{"compound": "tetragonal LaAgOS", "space_group": "P4/nmm, No. 129", "method": "r²SCAN+rVV10", "heat of formation [eV per atom]": -2.25}
{"compound": "orthorhombic PtScSi", "space_group": "Pnma, No. 62", "method": "r2SCAN meta-GGA", "heat of formation [eV per atom]": -1.27}
{"compound": "CaSn2O5", "space_group": "Cmcm", "method": "r2SCAN meta-GGA", "heat of formation [eV per atom]": -2.17}
{"compound": "rhombohedral ZrScH3", "space_group": "R-3m, No. 166", "method": "r2SCAN meta-GGA", "heat of formation [eV per atom]": -0.60}
{"compound": "orthorhombic Bi2PbO4", "space_group": "Cmc21, No. 36", "method": "DFT (PBE)", "heat of formation [eV per atom]": -1.15}
{"compound": "trigonal Pt2LaCaSb2", "space_group": "P-3m1, No. 164", "method": "r2SCAN meta-GGA", "heat of formation [eV per atom]": -1.19}
{"compound": "orthorhombic potassium aluminate (KAlO2)", "space_group": "Ima2, No. 46", "method": "r2SCAN meta-GGA", "heat of formation [eV per atom]": -2.79, "experimental value": "KAlO2 (Pbca): formation enthalpy -1141 kJ/mol, or -2.956 eV/atom (298 K)"}
{"compound": "B2 TlMg", "method": "r2SCAN meta-GGA", "heat of formation [eV per atom]": -0.03, "experimental value": "formation enthalpy -12 kcal/mol (298 K)"}
{"compound": "ZnCo2O4", "space_group": "Fd-3m", "method": "r²SCAN+U", "heat of formation [eV per atom]": -1.44}
{"compound": "tetragonal CuPd2H2", "space_group": "I4/mmm, No. 139", "method": "r2SCAN meta-GGA", "heat of formation [eV per atom]": -0.09}
{"compound": "TaTc2As", "space_group": "Fm-3m", "method": "r2SCAN meta-GGA", "heat of formation [eV per atom]": -0.24}
{"compound": "rhombohedral In2Zn2S5", "space_group": "R3m, No. 160", "method": "r²SCAN+rVV10", "heat of formation [eV per atom]": -0.78}